Simulation summary

CaRhPdP2 (space group I-4m2) was studied in r2SCAN meta-GGA, where its product of resistivity and electron mean free path along the least favourable axis equals 27.2 ×10⁻¹⁶ Ω m².

AgCu2TeSe4 (space group I-42m) was studied in r2SCAN+rVV10, where its product of resistivity and electron mean free path along the least favourable axis equals 33.1 ×10⁻¹⁶ Ω m².

Sr3Zn2Sn3 (space group Cmcm) was studied in r2SCAN meta-GGA, where its product of resistivity and electron mean free path along the least favourable axis equals 261 ×10⁻¹⁶ Ω m².

Within r2SCAN meta-GGA, Sc6SnAs2S3 (space group C2/m) is found to have a product of resistivity and electron mean free path along the least favourable axis of 22.8 ×10⁻¹⁶ Ω m².